First-principles data

Within PBEsol, AlCuIrZr (space group No. 215) is found to have a power reflection coefficient at 589 nm of 42.45 %, a k at 589 nm of 2.061, a n at 193 nm of 1.638 and a k at 193 nm of 2.514. Experimentally, AsCu3S4 (enargite, Pmn21) has a refractive index of 3.14 (greatest principal value). Within PBEsol, AsCu3S4 (space group No. 25) (remark: doubtful: it relaxed to a cell whose proportions differ from the given one's by over 8%) is found to have a power reflection coefficient at 589 nm of 28.21 %, a n at 589 nm of 2.595, a k at 589 nm of 1.239, a n at 193 nm of 2.207 and a k at 193 nm of 1.818.